First-principles data

Q: What does r2SCAN+rVV10 give for Tl₂HgSiSe₄ (I-42m)?
A: The mean atomic volume is 26.8 Å³ per atom.